WO3 (tungstic oxide) (P-42_1m), -1.5% biaxial strain in the (001) plane / DFT (r2SCAN) / min. optical phonon freq. at Γ (imag. as negative): -103.4 cm^-1